Calculated properties

compound & case & theory & remark & result \\
\hline
slab model of the orthorhombic Pca21 HfO$_2$ (110) surface (free-standing, 8 cation layers) & polar axis along c, 3 O per surface replaced by 2 F each, per 36 Å² cell & r2SCAN+rVV10 & not checked against measurements; it may have no barrier to the lower form; only metastable & specific surface energy (mean of both faces, relative to the crystal and free HF and H2O at 0 K) -0.88 J/m2; excess energy over the bulk monoclinic (P21/c) polymorph and free HF and H$_2$O molecules at 0 K -204.9 meV per cation; ΔE$_{rxn}$ per O exchanged for 2 F (clean-slab reference, HF consumed, H$_2$O formed, negative if favored) -2.240 eV; E − E$_{min}$ (E$_{min}$: lowest energy found for this film) 9 meV per cation; vacuum-level difference ΔE$_{vac}$ between the two sides (absolute value) 0.00 eV; shift in bulk-based ionization potential from the bare-slab value (averaged over both surfaces) 3.72 eV \\
slab model of the orthorhombic Pca21 Hf$_{0.5}$Zr$_{0.5}$O$_2$ (111) surface (free-standing, 5 cation layers) & polar axis c, Hf and Zr in alternate planes, at -3% biaxial strain, with 1 × (OH⁻ added on the positive face and H⁺ added on the negative face) per 43 Å² cell & one-shot HSE06 on r2SCAN+rVV10 orbitals and geometries & not checked against measurements & specific surface energy (mean of both faces, relative to the equally strained crystal and free H2O at 0 K) 0.74 J/m2; energy relative to the bulk monoclinic (P21/c) phase without strain and free H2O at 0 K 345.5 meV per cation; E$_{bulk}$(parent crystal, same strain) − E$_{bulk}$(monoclinic P21/c, unstrained) 147.9 meV per cation \\
a free-standing (001) film of 6 cation layers cut from tetragonal (P42/nmc) ZrO2 & indexed on a 3.6 × 3.6 × 5.2 Å cell, with 2 × (O added as a peroxide) on each face per 26 Å² cell & r2SCAN+rVV10 & not checked against measurements & specific surface energy (mean of both faces, relative to the crystal and free O2 at 0 K) 2.02 J/m2; E − E$_{ref}$ (ref.: bulk monoclinic P21/c with isolated O$_2$ at 0 K) 602.6 meV per cation; ΔE$_{bulk}$ of the parent phase relative to the m-phase (P21/c) 60.9 meV per cation; E$_{ads}$ per O bound as peroxide (vs. bare film + O$_2$, negative if favorable) 0.295 eV; vacuum-level difference ΔE$_{vac}$ between the two sides (absolute value) 0.00 eV; shift in bulk-based ionization potential from the bare-slab value (averaged over both surfaces) 0.22 eV \\